Task: estimate the HSE06 at r2SCAN's lattice result for a carbon–hydrogen defect pair (C_O–H_i) in ordered Hf0.5Zr0.5O2 (Pc) (orthorhombic (polar), (001) planes occupied alternately by Hf and Zr, defect charge -3, O site with CN = 4, C1 local symmetry) (remark: the structure may be metastable in r2SCAN).
Answer: bond length H-Zr (at the defect) 1.970 Å and mean distance from C to 2 Zr neighbours (for the defect's C) 2.104 Å